At the rev-vdW-DF2 level, the surface reaction AlI2_ads → AlI_ads + I_ads on single-crystal Mo(321) (remark: this method puts whole depositions too far uphill; a bond is so stretched that an adsorbate may be little more than its pieces) shows a ΔE_rxn (species adsorbed separately) of -1.75 eV.
At the RPBE//rev-vdW-DF2 level, the reaction Ru(C6H6)* + O* → Ru(cyclo[CCHCHCHCHCH])* + OH* on Ru(0001) shows an activation energy relative to the separately adsorbed reactants of 2.03 eV.
At the ωB97M-V//ωB97X-D3(BJ) level, cleavage of the SF2–F bond in gas-phase SF3 (remark: not checked against measurements) shows a bond dissociation energy (BDE) at 0 K of 2.45 eV.
According to r2SCAN+rVV10, the pristine monoclinic HfO2(-111) slab after adding 5.3 HF per nm² as adsorbate (simulation cell with a 1.31 nm² cross-section parallel to the surface) (remark: a rebuilt layer, which a real surface needn't reach) has a number of broken back bonds per cell of 5.
According to rev-vdW-DF2, Cl1 Zr1 in R-3m, no. 166 (remark: not checked against measurements; its phonons are doubtful) has a harmonic-phonon reaction enthalpy for formation from solid Zr and Cl2 gas (298 K, 1 bar) of -1.427 eV per atom.
At the rev-vdW-DF2 level, Cr_Se defect in a free-standing 2H-WSe2 monolayer (remark: such values missed their lab check) shows a donor level (0/+) above E_v of 0.05 eV, a donor level (0/+) below E_c of 1.55 eV, an absolute (+1/0) transition level (vacuum level = 0) of -5.26 eV, an acceptor level (-/0) above E_v of 1.03 eV, an acceptor level (-/0) below E_c of 0.56 eV and an absolute (0/-1) transition level (vacuum level = 0) of -4.28 eV.
At the r2SCAN+rVV10 level, AlMe2(OiPr) adsorbed on β-Si3N4(0001) with 6.0 NH2 and 6.0 NH per nm² (molecularly adsorbed at 0.67 per nm²) shows a surface deformation energy of 0.48 eV, an adsorbate contribution to the deformation energy of 0.68 eV, an adsorbate-surface interaction energy relative to the deformed fragments of -3.00 eV and a nonlocal correlation contribution to the adsorption energy (dispersion) of -0.46 eV.
According to PBEsol ΔSCF on r2SCAN+rVV10 geometries, a surface Al atom (bonded to 6 Ru and 3 Al, and to F of the adsorbate; level with the adsorbate-free surface's top heavy atom) beside reacted SiF4 (split into F3Si (on Ru) and F (on Al and Ru)) on clean RuAl(110) (coverage 1.00 × 10¹⁴ cm⁻²) (remark: its lab check passed, but had no case like this; other products may be lower) has a ΔE_B(Al 2p3/2) relative to the substrate line of 0.74 eV.
According to ωB97M-V/SMD//B3LYP-D4, H2O2 + Ti(OH)3(OTi(OH)3) → Ti(OH)3(OOH) + Ti(OH)4 (in water) (in pure water, 1 M undissociated molecules, continuum solvation only) (remark: checked against only a few measurements) has a ΔG at 25 °C of 9.8 kJ mol⁻¹ and an electronic reaction energy ΔE of 22.6 kJ mol⁻¹.
At the HISS level, O at an interstitial site in low-density amorphous InGaZnO4, ρ = 5.53 g cm⁻³ (at a site where it rests at charge 0 as a peroxide ion, with O bonded to In at 2.29 Å, In at 2.29 Å, and O bonded to In at 2.12 Å, In at 2.22 Å, In at 2.31 Å, Fermi level at the conduction band minimum, against ½O2) (remark: a learned potential made the glass; not checked against measurements, and a related check on crystals missed; one site in one model) shows a formation energy of the defect in the 0 charge state of 1.24 eV and a formation energy of the defect in the -2 charge state of -2.12 eV.
At the GGA-PBEsol level, L21 Cu2TiAl (r2SCAN-optimized geometry) shows a ρ₀λ product (constant mean free path approximation) of 11.4 ×10⁻¹⁶ Ω m².
At the r2SCAN+rVV10 level, the reaction Ru(EtCp)2 → C14H17Ru* + H* (by C-H scission, and then H2O leaves to the gas; Ru(EtCp)2 = bis(ethylcyclopentadienyl)ruthenium) at a full inhibitor layer of aniline (bound by aniline + OH* → C6H6N* + H2O; 4.2 per nm²), less one molecule per cell, on Cu2O(100) with 5.6 bridging OH per nm² (a model of copper's native oxide) (1.43 nm² cell) (remark: an unconfirmed saddle) shows a q_Bader of the reacting Cu atom at the transition state of 0.56 e, a q_Bader of the reacting O atom at the transition state of -1.18 e, a q_Bader of the reacting C atom at the transition state of -0.44 e and a q_Bader of the reacting H atom at the transition state of 0.44 e.
According to HSE06 (partly with r2SCAN force constants) + T-matrix and Boltzmann transport, Pt on In's site in zinc-blende InP in F-43m (charge -1, no free-carrier scattering, 1e20 defects/cm³) (remark: the same calculation in r2SCAN missed its lab check on dopants that give free carriers; rough, as its electronic state depends on the k-points; the force constants are rough) has a mean phonon-defect scattering rate at 0.5 THz (mass perturbation only) of 0.024 ns⁻¹, a mean phonon-defect scattering rate at 1 THz (mass perturbation only) of 0.71 ns⁻¹, a mean phonon-defect scattering rate at 1.5 THz (mass perturbation only) of 16 ns⁻¹, a mean phonon-defect scattering rate at 2 THz (mass perturbation only) of 28 ns⁻¹ and a mean phonon-defect scattering rate at 3 THz (mass perturbation only) of 14 ns⁻¹.
At the ωB97M-V/C-PCM//B3LYP-D4 level, the aqueous cleavage of the Si-Si bond of Si(OSiH3)(SiH3)2-SiH3 (a cluster model of silicon under its native oxide) by HF (3 extra explicit H2O, [etchant] = 1 M, associative pathway) (remark: this method missed its lab check) shows a free energy of the pre-reaction complex with respect to the isolated reactants at 25 °C of 36.8 kJ mol⁻¹, a G(TS1) − ΣG(isolated reactants) at 25 °C (Si–F bond formation and 2 H transfers) of 80.6 kJ mol⁻¹, a Gibbs free energy of the intermediate (adduct) relative to the separated reactants at 25 °C of 72.1 kJ mol⁻¹, a TS2 free energy relative to the sum of the isolated reactants (Si-Si breaking, transfer of 2 H, T = 25 °C) of 109.3 kJ mol⁻¹ and a Gibbs free energy of the product complex relative to the separated reactants at 25 °C of -73.9 kJ mol⁻¹.
At the GGA-PBEsol level, the band of the rock of CH3 bonded to N (the 2nd highest in wavenumber of 3 such; one mode per cell) at the reacting site after the step O-H* + Mo(NtBu)2(NMe2)2 → O-Mo(NtBu)2(NMe2)* + HNMe2 on hydroxylated α-cristobalite SiO2(101) (single silanols, 4.9 OH/nm²) (cell covering 1.6 square nanometres) (remark: not checked against measurements; the product may have lower forms; rough, from few k-points) shows an infrared band strength per cell, summed over the two in-plane axes of 2.5 km/mol.
At the HSE level, the point defect C(O) in β-Ga2O3 in C2/m, no. 12 (O sublattice position coordinated by 3 Ga atoms, mean separation 1.87 Å, total spin magnetization 0 μB (charge state 0), 1 μB (charge state -1)) (remark: other motions may carry the capture; one vibration describes it poorly; the host also self-traps holes; from an extrapolated curve; such barriers missed their lab check, and real ones can be far lower) shows a Marcus-theory energy barrier to hole capture, initial charge -1 of 0.25 eV.